Simulation summary

Ge4SeSn2Te5 [P1], V_Te^× center (site 5 of 5), 24-atom cell, from the pure elements by LDA => formation energy 1.6 eV
Ca3Cu2Zn2Sb4 [P-3m1], neutral Zn-on-Cu antisite, 44-atom cell by TASK => density of electronic states g(E) within roughly 0.4 eV on either side of the Fermi level 0.189 states/eV per atom
CMn2Zn [R3m], (11-20) surface, 7.0 Å film by r2SCAN (remark: doubtful) => work function 4.1 eV
ScZr8, (001)-oriented film, about 9 Å thick by optPBE-vdW => work function 4.0 eV
V3S4 [C2/m] by PBEsol (remark: not the ground state) => density of electronic states g(E) within roughly 0.2 eV on either side of the Fermi level 0.541 states/eV per atom, spin polarization P close to the Fermi level 6.26 %, largest on-site spin moment 1.389 μ_B
Cd2MnNbO6 [C2] by HSE06 (remark: not the ground state) => ΔEf -1.9 eV per atom
technetium(III) bromide (TcBr3) [Pmmn], W_Tc center, 25% W by HSE06 => density of electronic states g(E) within roughly 0.4 eV on either side of the Fermi level 0.445 states/eV per atom
F6NaPtRb [P312] by GW (G₀W₀@r2SCAN) => calculated largest Eg near the Fermi energy 7.533 eV, calculated occupied-unoccupied gap 7.533 eV
SrAs2S6 [P-31m] by PET-OMAD-S (machine-learned potential) => C44 18.47 GPa, highest zone-center phonon frequency of the computed cell 358.1 cm-1, Poisson's ratio (Voigt–Reuss–Hill average) 0.346, longitudinal sound velocity vl (polycrystalline) 4.564 km/s, vt (polycrystal) 2.215 km/s, Debye temperature from elastic wave velocities 260.3 K
C4MoTi2V [R3m], (11-20) surface, 7.5 Å film by r2SCAN+SOC => work function 4.0 eV
zinc-blende magnesium selenide, Rh_Mg center, 12.5% Rh by DD-RSH-CAM => calculated largest Eg near the Fermi energy 3.140 eV, calculated occupied-unoccupied gap 3.140 eV, total magnetic moment per cell 3 μ_B, largest on-site spin moment 2.186 μ_B [measured: undoped MgSe (zincblende, F-43m): band gap 4.0 eV]
K2NaIrH6 [Fm-3m] by r2SCAN => cell length a 8.020 angstrom
LaScSe2 [R-3m], (11-20) surface, 4.0 Å film by r2SCAN+D3(BJ)+SOC (remark: doubtful: it includes the strain energy of another functional's geometry) => surface energy σ 1.0 J/m2
tungsten sulfide selenide (WSeS) [P-6m2], Sb_S center, 1 in 8 by rev-vdW-DF2 => substitutional energy 2.6 eV
double perovskite AlCa2O6Ta, (010) surface, 10.8 Å film by rev-vdW-DF2 (remark: doubtful: it includes the strain energy of another functional's geometry) => surface energy σ 1.7 J/m2
Cd3GeIn2O8 [P1], Sb_Cd center (site 1 of 3), 1 in 6 by LDA (remark: doubtful: it includes the strain energy of another functional's geometry) => substitutional energy 0.6 eV